At the HISS level, interstitial C near the interface of amorphous Al2O3 on amorphous InGaZn4O7 (0.1 Å into the amorphous Al2O3 from interface 2, bonded to 2 O + 1 Zn at charge +3, bonded to 1 Ga + 1 O + 1 Zn at charge 0) (remark: one site in one model; shallow levels aren't counted; includes a wider rearrangement of the stack; a charge that is stable in HSE06 wasn't tried in r2SCAN; the defect moves or rebonds away from this site) shows a stable charge with the Fermi level at the VBM of amorphous InGaZn4O7 of 3 e and a stable charge with the Fermi level at the CBM of amorphous InGaZn4O7 of 2 e.
At the HISS level, Mg-on-Hf substitutional defect near the amorphous HfO2/amorphous InGaZn4O7 heterointerface (z = 0.7 Å into a-HfO2 (z = 0 at interface 1), bonding neighbors: 5 O) (remark: one site in one model; shallow levels aren't counted) shows a stable charge with the Fermi level at the VBM of amorphous InGaZn4O7 of 2 e and a stable charge with the Fermi level at the CBM of amorphous InGaZn4O7 of -2 e.